Calculated properties

hexagonal indium nitride, substitutional Ca impurity at the In site (CaIn) by r2SCAN -> net atomic charge of Ca from Bader analysis, defect charge state -1 1.47 e